Calculated properties

G₀W₀@r²SCAN predicts that ordered Mg<sub>0.5</sub>Zn<sub>0.5</sub>O (I4<sub>1</sub>/amd) has a calculated difference between the direct and fundamental G0W0 band gaps without excitonic effects of 1.17 eV.
G₀W₀@r²SCAN predicts that Rb7Ga(BF4)Br7 (R3m) has a calculated difference between the direct and fundamental G0W0 band gaps without excitonic effects of 0.00 eV.